Task: estimate the r2SCAN with semicore states result for an O atom (bonded to 2 Ga and 1 Zn at 1.88 to 1.95 Å) in amorphous mixed oxide of indium, gallium and zinc in the atomic proportions 1:2:1 (quenched structure 8, no defects) (remark: such values missed their lab check; a learned potential made the glass).
Answer: quadrupole coupling C_Q of ¹⁷O 4.16 MHz

Task: estimate the dielectric-dependent r2SCAN hybrid on r2SCAN geometries result for V on an interstitial site at the 90° Lomer dislocation in silicon (Fd-3m, No. 227) (Burgers vector 1/2⟨110⟩, line along ⟨110⟩, glide plane (001), core structure: 5/7 ring, one defect per 15.4 Å of line) (remark: the same calculation in r2SCAN missed its lab check; may be much too strong, as the cell's other dislocations add to the shear; the clean core has a lower form, which was corrected for; the crystal between the cell's cores is strongly sheared).
Answer: binding energy to the dislocation (positive if they attract, Fermi level at mid-gap, charge 0 at the core and +1 in the bulk) 0.39 eV

Task: estimate the optB86b-vdW on r2SCAN geometries result for vacancy-assisted Sb migration in diniobium nitride (P-31m, No. 162) (substitutional on the Nb site, paired with V_Nb) (remark: the same calculation in r2SCAN missed its lab check).
Answer: activation energy of diffusion at a fixed vacancy concentration 2.55 eV

Q: What does harmonic transition-state theory on RPBE//rev-vdW-DF2 give for the reaction Ru(hfac)2(CO)2* → Ru(hfac)2(CO)* + CO* on Ru(0001) precovered with 23.9 B per nm² (1.59 nm² cell, hfac: hexafluoroacetylacetonate) (remark: the barrier may be too high, as the path starts above the reactants' lowest state; the search may have missed a lower arrangement of the layer; may be too fast, as any rise to the separated fragments isn't counted; the reactant is unbound in this method, so this means little)?
A: The log10 of the forward rate constant in s⁻¹ (200 °C) is -8.3, the log10 of the forward rate constant in s⁻¹ (300 °C) is -4.5 and the log10 of the forward rate constant in s⁻¹ (400 °C) is -1.9.

Q: What does HSE give for Ir_Zr in monoclinic zirconium dioxide (M_tot = 1 μ_B at q = -2, M_tot = 0 μ_B at q = -3) (remark: one charge is never the lowest (negative U))?
A: The mass-weighted displacement ΔQ between the charge states (-2/-3) is 2.32 amu^½ Å and the largest displacement of an atom between the charge states (-2/-3) is 0.12 Å.

Task: estimate the LAK on r2SCAN geometries result for heavily doped AlP (F-43m) with 1.56% substitution of Al by Mg ([Mg] = 3.8×10²⁰ cm⁻³) (neutral dopants arranged periodically, fixed undoped r2SCAN cell, without spin-orbit interaction) (remark: the same calculation in HSE06 missed its lab check).
Answer: optical effective mass of the holes 0.798 m_e and unscreened plasma energy 0.811 eV

Q: What does r2SCAN+rVV10 on rev-vdW-DF2 geometries give for an ordered monolayer of the phosphonic acid C4H11O3P (R-PO(OH)2 → RPO3* + H2, R = butyl) on pristine Al(111) (remark: this kind of calculation missed its lab check; at one density or more, the molecules pull a cation off the surface, and may etch it)?
A: The packing density with the lowest energy per molecule (out of 3.63, 4.15 and 4.84) is 4.84 molecules/nm².

Task: estimate the ωB97M-V//ωB97X-D3(BJ) result for gaseous Nb(iPr)Cl3 (name: trichloro(isopropyl)niobium) (remark: not checked against measurements).
Answer: adiabatic ionization energy 7.22 eV

Task: estimate the r2SCAN+rVV10 result for r-TiO2 (rutile phase) (fully strained epitaxial (101) film on SnO2, P1 phase) (remark: not checked against measurements).
Answer: strain energy relative to the stress-free cell 116.0 meV per formula unit, mean in-plane stress (positive if tensile) 11.4 GPa, strain imposed on the film's plane through the basal lattice constant (positive if tensile) 3.56 % and strain imposed on the film's plane through lattice constant c (positive if tensile) 8.48 %

Q: What does HSE06 ΔSCF on r2SCAN geometries give for a Mg_Ga-S_As pair in ZB gallium(III) arsenide (charge 0, atom: Mg with 1 S at 2.49 Å and 3 As at 2.55 Å, part of the defect) (remark: such values missed their lab check, which had only other elements; one k-point can split like atoms by about 0.3 eV; the frozen core may make Mg's shifts 10 to 20% too large)?
A: The core-level Mg 2p binding-energy shift (relative to Mg on Ga's site at charge -1) is 0.80 eV.

Task: estimate the r²SCAN result for HfO2:La (tetragonal P42/nmc, 12.5 cat.% La, compensating V_O at 3.12% of O sites, dopants sequentially filling adjacent cation planes ⊥ polar-phase c axis) (unstrained Hf28La4O62 supercell) (remark: the same calculation in r2SCAN+rVV10 missed its lab check; the polar phase is strongly distorted; the tetragonal cell is distorted, and is tetragonal only on average).
Answer: energy relative to the polar Pca21 phase -25.8 meV per formula unit

Task: estimate the HSE result for substitutional F at the O site in amorphous Ga2O3 (mean across sites) (remark: a learned potential made the glass; not checked against measurements).
Answer: Fermi level, counted upwards from the conduction band minimum, at which the ion takes two electrons and parts into a neutral O vacancy and a distant ion (charge +1) -0.11 eV

Task: estimate the rev-vdW-DF2//r2SCAN+rVV10 result for the removal of one surface atom as NiO(g) on oxygen-modified NiSi(010) (initially bare, 28.3 adsorbed O/nm², Pnma indexing with b as the smallest lattice constant) (1.13 nm² slab cell) (remark: not checked against measurements; a rebuilt layer, which a real surface needn't reach; an upper bound; r2SCAN+rVV10's magnetism here may be an artefact; the starting surface has a lower form).
Answer: removal energy (at the easiest site found, with any ligands taken from the surface) 7.21 eV

Q: What does r2SCAN+rVV10 give for the band of the O-H stretch of hydrogen-bonded OH bonded to Si (the highest in wavenumber of 3 such; one mode per cell) at the reacting site after the step O-H* + Hf(NMe2)4 → O-Hf(NMe2)3* + HNMe2 on 4H-SiC(0001) slab with one OH adsorbed on every first-layer Si atom (1.0 nm² per periodic cell) (remark: an idealized termination; the product may have lower forms)?
A: The harmonic wavenumber is 3644 cm-1 and the harmonic wavenumber with D in place of H is 2652 cm-1.

Task: estimate the harmonic transition-state theory on RPBE//rev-vdW-DF2 result for the SiHI2–H bond-breaking step SiH2I2* → SiHI2* + H* on Si-terminated t-WSi2(112) with 6.4 CH nm⁻² preadsorbed (slab cell with a surface area of 1.24 nm²) (remark: the surface itself rearranges; the layer rearranges into a higher form than its reference, and a lower one may exist; the saddle is mainly another motion than the bond's breaking; the reactant is unbound in this method, so this means little).
Answer: log10 of the forward rate constant in s⁻¹ (200 °C) 5.1, log10 of the forward rate constant in s⁻¹ (300 °C) 6.3 and log10 of the forward rate constant in s⁻¹ (400 °C) 7.1

Q: What does transition-state theory with Eckart tunneling on PBE0-D3(BJ)//ωB97X-D3(BJ) give for the reaction of SiH2I2 with (CH3)2NNH2 to form SiHI2NHN(CH3)2 and H2 in the gas phase (remark: the same calculation in ωB97M-V missed its lab check on rates)?
A: The log10 of the rate constant in cm³ molecule⁻¹ s⁻¹ (100 °C, high-pressure limit) is -32.1, the log10 of the rate constant in cm³ molecule⁻¹ s⁻¹ (200 °C, high-pressure limit) is -28.8, the log10 of the rate constant in cm³ molecule⁻¹ s⁻¹ (300 °C, high-pressure limit) is -26.6 and the log10 of the rate constant in cm³ molecule⁻¹ s⁻¹ (400 °C, high-pressure limit) is -24.9.

Task: estimate the DD-RSH-CAM result for Pd_i in Mg1 O2 Zn1 (Pmc2_1, No. 26) (alloy with an ordered atomic arrangement) (remark: a lower state may be missing; a further charge may be stable; this method missed its lab check).
Answer: highest stable charge 4 e and lowest stable charge 0.00 e

Q: What does TASK give for In-site Al near the a-Al2O3/a-In3GaZn2O8 interface (within a-Al2O3, 0.1 Å beyond interface 1, first shell of 5 O) (remark: one site in one model; one charge is only metastable; the glass itself may hold the carrier; the same calculation in HSE06 missed its lab check)?
A: The transition level above valence band of amorphous In3GaZn2O8 (+1/0) is -0.26 eV.

Q: What does GGA-PBEsol give for the band of the antisymmetric N-H stretch of NH2 bonded to Si (one mode per cell) at the reacting site after the step N-H* + Hf(NEtMe)4 → N-Hf(NEtMe)3* + HNEtMe on β-Si3N4(0001) with NH2 and NH coverages of 6.0 and 6.0 nm⁻² (1.5 nm² per periodic cell) (remark: the product may have lower forms)?
A: The mean length of the stretching bonds is 1.024 Å.

Q: What does r2SCAN+rVV10 give for a shorted capacitor of monoclinic (P21/c) Hf0.5Zr0.5O2 (001) between Rh(110) electrodes (8 cation planes thick, ordered alloy, clamped to the polar phase's lattice, twofold axis a along the polar phase's long axis, fcc Rh strained to fit the film, abrupt single-domain model, at the narrower of its two interfaces) (remark: not checked against measurements)?
A: The areal density of contacts from the film's O to the electrode's Rh is 8.8 per nm², the shortest length of contacts from the film's O to the electrode's Rh is 1.97 Å, the mean length of contacts from the film's O to the electrode's Rh is 2.12 Å, the areal density of contacts from the film's Hf to the electrode's Rh is 11.4 per nm², the shortest length of contacts from the film's Hf to the electrode's Rh is 2.79 Å and the mean length of contacts from the film's Hf to the electrode's Rh is 3.19 Å.

Q: What does harmonic transition-state theory on RPBE//rev-vdW-DF2 give for the SiHI2–H bond-breaking step SiH2I2* → SiHI2* + H* on Si-terminated t-MoSi2(112) with 1.8 C6H6 nm⁻² preadsorbed (slab cell with a surface area of 1.65 nm²) (remark: an adsorbed state may be short-lived)?
A: The log10 of the backward rate constant in s⁻¹ (300 °C, per site at unit coverages) is 2.9.

Task: estimate the r2SCAN+rVV10//rev-vdW-DF2 result for the SiH2CH3–H bond-breaking step SiH3CH3* → SiH2CH3* + H* on Ni-terminated δ-Ni2Si(100) (b < a < c) with 13.4 Si nm⁻² preadsorbed (slab cell with a surface area of 1.05 nm²) (remark: the same calculation in rev-vdW-DF2 missed its lab check on clean surfaces' barriers; the surface itself rearranges).
Answer: activation barrier from the adsorbed reactant 0.37 eV, reverse activation barrier from the separately adsorbed products 2.21 eV and energy of the transition state relative to the gas-phase reactant -0.01 eV

Task: estimate the HSE06 ΔSCF on r2SCAN geometries result for an O atom (neighbours Ga at 1.89 Å (which has 5 O), Ga at 1.96 Å (5 O), In at 2.33 Å (5 O), In at 2.64 Å (6 O); 2.73 Å from the defect) at interstitial H (charge -1; as H on metal; nearest metals In at 1.9 Å, In at 2.2 Å, In at 2.7 Å, In at 2.8 Å and Ga at 2.9 Å) in amorphous mixed oxide of indium, gallium and zinc in the atomic proportions 3:2:1 (remark: not checked against measurements; a learned potential made the glass; usually not the lowest form at this charge; without the cell's charged background, about 0.2 eV higher per unit of positive charge).
Answer: core-level O 1s binding-energy shift (relative to its element's mean in the defect-free film) -0.23 eV

Q: What does rev-vdW-DF2 give for a bilayer of GaSe-type GaInSe2 (Se-Ga-In-Se from the bottom) on ZrSe2 in AbC AbbA stacking (bottom-up stacking notation, uppercase anions, strained into a commensurate 1×1 cell) (remark: not checked against measurements)?
A: The electrostatic potential step (vacuum above minus below) is -206.3 mV, the interlayer shear mode of rigid layers is 16.5 cm-1 and the interlayer breathing mode of rigid layers is 28.6 cm-1.

Task: estimate the rev-vdW-DF2 result for the reaction MoCp2Cl2* → Mo(cyclo[CCHCHCHCH])CpCl2* + H* on Mo(110) precovered with 14.3 Zn per nm² (slab cell with a surface area of 1.75 nm²) (remark: this method missed its lab check on clean surfaces' barriers; the barrier may be too high, as the path starts above the reactants' lowest state).
Answer: activation barrier from the adsorbed reactant 1.18 eV and energy of the transition state relative to the gas-phase reactant -0.04 eV

Q: What does r2SCAN on r2SCAN+rVV10 geometries give for a surface Hf atom (bonded to 5 O and F, and to O of the adsorbate; 3.3 Å below the adsorbate-free surface's top heavy atom) beside intact adsorbed hexafluoroacetylacetone (enol) on amorphous HfO2 with 6.7 F per nm² (coverage 0.84 per nm²) (remark: one small patch, and a learned potential made the glass; the surface is metastable, as it has a lower form; a bond of the surface opens)?
A: The Bader charge of Hf (ground state) is 2.62 e and the Bader charge of Hf (with the core hole, counting its charge) is 2.76 e.

Task: estimate the r2SCAN on HSE06 geometries result for Ge on La's site next to N on O's site in hexagonal La2O3 (P-3m1) (charge +3, spin 1/2, on the O site with 4 La at a mean 2.39 Å, about C1 symmetry, nucleus: La with 7 O at 2.39 to 2.75 Å, 5.37 Å from the atom with the most spin).
Answer: net spin on the atom (in its Voronoi cell) 0.002 electrons

Q: What does r²SCAN give for a Ga_Mg-Ga_Mg pair in B1 magnesia (minimum-energy configuration at every charge state) (remark: the pair may not be bound; not checked against measurements)?
A: The lowest principal value of the elastic dipole (positive if it expands the crystal) (charge -2, Fermi level at the valence band top) is 25.6 eV, the middle principal value of the elastic dipole (positive if it expands the crystal) (charge -2, Fermi level at the valence band top) is 29.3 eV and the highest principal value of the elastic dipole (positive if it expands the crystal) (charge -2, Fermi level at the valence band top) is 35.4 eV.

Q: What does HSE06-D3(BJ) on r2SCAN+rVV10 geometries give for a bilayer of PtSSe (S-Pt-Se from the bottom) on GaS sliding from AbbA BcA to AbbA CaB stacking (bottom-up stacking notation, uppercase anions, strained into a commensurate 1×1 cell) (remark: not checked against measurements)?
A: The change in the electrostatic potential step (vacuum above minus below) is 92.3 mV and the switchable 2D polarization (half the magnitude of the change in the vertical dipole per area) is 0.409 pC/m.

Q: What does GGA-PBEsol give for ZrO2 in the polar orthorhombic (Pca2₁) phase with anion-site C (1.56%) and compensating vacancies on 1.56% of the O sites (stress-free Zr32CO62 supercell, uniform ferroelectric switching through the tetragonal phase) (remark: not checked against measurements)?
A: The switching barrier is 17.4 meV per formula unit, the energy of the reversed state relative to the start, with the dopants left in place is -0.1 meV per formula unit and the spontaneous polarization (half the charge switched along c) is 47.0 μC/cm².

Q: What does PBEsol ΔSCF on r2SCAN+rVV10 geometries give for a C atom (in C6H18SbSi2Zn; bonded to 3 H and Si; one of 6 alike) of the adsorbed product of the step O-ZnCl* + Sb(SiMe3)3 → O-Zn(Sb(SiMe3)2)* + SiMe3Cl (earlier: ZnCl2 binds at O-H and loses Cl as HCl) on α-cristobalite SiO2(101) with 4.9 single silanols per nm² (coverage 0.61 per nm²) (remark: not checked against measurements; the product may have lower forms; less sure, as electrons probably drifted into a level that the hole pulls down)?
A: The core-level C 1s binding-energy shift (relative to C bonded to 3 H and Si in gaseous Sb(SiMe3)3) is 0.11 eV.

Task: estimate the B3LYP-D4/C-PCM with no outer waters result for [Sn(C2H3O2)2(OH)2(H2O)2](aq) (octahedral, singlet, ligand bound by 2 carboxyl O; ligand, in any protonation state: acetate).
Answer: O-H bond length of the most positive H 0.974 Å, zero-point energy 466.2 kJ/mol and coordination number of Sn 6